Computed values

- trisilylamine adsorbed on bare bixbyite Y2O3(111), molecularly adsorbed at 0.52 per nm²: r2SCAN+rVV10 (remark: at best metastable, as a reacted form is lower in r2SCAN+rVV10) shortest Si_ads–Y_surf bond distance 3.35 Å, shortest H_ads–Y_surf bond distance 2.25 Å, shortest Si_ads–O_surf bond distance 1.69 Å, largest Δr(Si–H) upon adsorption 0.212 Å, largest Δr(Si–N) upon adsorption 0.111 Å
- amorphous phase of In-Ga-Zn-O with 1:2:1 cation stoichiometry, O atom (bonded to 2 In and 1 Zn; 2.94 Å from the defect) at an O vacancy holding two H (charge 0; as two H on metals; the missing O was bonded to 2 In, 1 Ga and 1 Zn; nearest metals Zn at 2.1 Å, In at 2.2 Å, Ga at 2.3 Å, In at 2.4 Å and In at 3.3 Å): r2SCAN meta-GGA (remark: such values missed their lab check; a learned potential made the glass) electric quadrupole coupling constant C_Q of the O-17 nucleus 4.71 MHz, ηQ 0.17
- Mg solute at the Σ5(210)[001] STGB in fcc Al, solute coverage of one atom per 0.89 nm²: r2SCAN meta-GGA (remark: not checked against measurements) solute energy at the most stable free-surface site on either side of the fracture, relative to substitutional solution in bulk Al (negative = segregates) -0.42 eV
- amorphous phase of In-Ga-Zn-O with 2:1:3 cation stoichiometry, Zn atom (bonded to 4 O; 2.75 Å from the defect) (the lower in coupling of 2 such) at interstitial H (charge +1; as a hydroxyl; nearest metals In at 2.5 Å, Zn at 2.6 Å, In at 2.6 Å, Zn at 2.7 Å and Zn at 2.8 Å): LAK on r2SCAN geometries (remark: such values missed their lab check; a learned potential made the glass) zinc-67 quadrupolar coupling C_Q -21.5 MHz
- the reaction Ru(C2H5)Cp(CO)2* → Ru(CH3CH)Cp(CO)2* + H* on Ru(10-15) precovered with 8.9 O per nm², 1.69 nm² cell: harmonic transition-state theory on r2SCAN+rVV10//rev-vdW-DF2 (remark: the same calculation in rev-vdW-DF2 missed its lab check on clean surfaces' barriers; the layer has a lower arrangement that the search missed; the layer rearranges into a higher form than its reference, and a lower one may exist; the search may have missed a lower arrangement of the layer; any barrier to entering the layer is left out; may be too fast, as any rise to the separated fragments isn't counted) common logarithm of the reaction probability per surface collision from the gas phase at 300 °C, layer blocking not included 0.0
- Si-rich a-SiN:H with 13 at.% H (Si₅₂N₅₆H₁₆ model), reaction Si-H + H2 → Si-H + H2 of one molecule with one Si-H bond, one representative 1.48 Å bond, attacked Si coordinated by 1 H and 3 N, leaving H by 1 Si: PBE0-D3(BJ) on r2SCAN+rVV10 geometries (remark: the glass is a bond-switching model) calculated HOMO–LUMO gap at Γ of the initial molecule-free cell 4.09 eV, calculated reactant-state energy gap of the cell at the Gamma point (molecule alongside) 4.08 eV, calculated Γ-point band gap of the cell at the transition state 4.08 eV, calculated Γ-point band gap of the product supercell 4.09 eV
- amorphous In-Ga-Zn oxide (In:Ga:Zn = 3:1:1), In atom (bonded to 5 O at 2.03 to 2.35 Å) (the higher in coupling of 2 such), defect-free, quenched sample 7: r2SCAN with semicore states (remark: such values missed their lab check, which had only other elements; a learned potential made the glass) ¹¹⁵In nuclear quadrupole coupling constant (C_Q) 288 MHz
- α-quartz O₂Si in P3₂21, complex formed by substitutional Sn on the Si site and substitutional S on the O site, charge +1, spin 1/2, about C1 symmetry, nucleus: S with 1 Si at 2.17 Å and 1 Sn at 2.45 Å, part of the defect and with the most spin: r2SCAN on HSE06 geometries (remark: the isotropic part lacks core polarization) ³³S hfcc a_iso 50.6 MHz, ³³S axial hyperfine coupling constant b (where A∥ = a + 2b) 78.2 MHz
- (111)-oriented rock-salt MgO/ZnO superlattice, alternating 2 and 1 cation layers, zero stress, space group P3̄m1, pseudocubic axes with a ≤ b ≤ c: r2SCAN+rVV10 (remark: not checked against measurements) lattice parameter along the a axis 4.212 Å, cell length b 4.212 Å, unit-cell dimension c 4.212 Å, V/f.u. 18.68 Å³, largest cell-angle deviation Δθ_max from 90° 0.1 degrees
- amorphous GaZnO_x (Ga/Zn = 5/1), O atom (neighbours Ga at 1.85 Å (which has 4 O), Ga at 1.86 Å (5 O), Ga at 1.92 Å (5 O)), pristine, quenched model 5, 1 eV broadening, energies calibrated against the measured ZnO peak: LAK with a full core hole on r2SCAN geometries (remark: not checked against measurements; a learned potential made the glass) O K-edge absorption cross section at the 1st of 4 peaks 0.81 Mb, maximum cross-section σ_max of O K-edge absorption peak 2 of 4 0.93 Mb, photoabsorption cross-section σ at the 3rd of 4 O K-edge peaks 0.64 Mb, maximum cross-section of the 4th of 4 peaks in the O K-edge absorption spectrum 0.61 Mb
- beta-Ga2O3 in C2/m, C on O's site next to Li on Ga's site, charge +1, spin 1/2, on the Ga site with 6 O at a mean 2.00 Å and the O site with 4 Ga at a mean 2.01 Å, about Cs symmetry, nucleus: Ga with 4 O at 1.82 to 1.90 Å, 2.94 Å from the atom with the most spin, mean of 2 alike: HSE06 hybrid DFT (remark: this charge is never the stable one; the isotropic part lacks core polarization) A_iso(⁶⁹Ga) 132 MHz, b(⁶⁹Ga) (axial hf term, A∥ = a + 2b) 6.47 MHz
- clean Si(111) 2×2, adatom/rest-atom reconstructed, C atom (bonded to 3 H and C) of intact adsorbed acetic acid, areal coverage of 0.65 per square nanometer: r2SCAN+rVV10 (remark: the real surface's full reconstruction is left out; at best metastable, as a reacted form is lower; a bond of the surface opens) minimum C–H bond length 1.09 Å, longest C-H bond distance 1.10 Å, C–C bond length 1.51 Å, height above the topmost non-hydrogen atom of the adsorbate-free surface 1.7 Å